Computed values

## Hg$_2$Se$_2$Te$_5$Zn$_5$ (P1), neutral mercury interstitial, 28-site supercell, all Δμ = 0 relative to the elemental phases
PBEsol results
formation enthalpy: 1.6 eV

## CuInMg$_2$S$_4$ (I$\bar{4}$2m), (100) surface, thickness t = 14.0 Å
HSE06 results
mean nearest-neighbor separation: 2.394 Å
film thickness t from the outermost nuclear positions: 14.06 Å
smallest interatomic separation: 2.133 Å